Calculated properties

According to OFR2, CH$_{4}$N$_{2}$Se (#62) (lattice parameters set to CH$_{4}$N$_{2}$S values) has an electron effective mass of 1.50 m₀.
At the TPSSh level, Nb2Rh2TlSb (I-42d) shows a calculated VBM–CBM gap of 0.90 eV.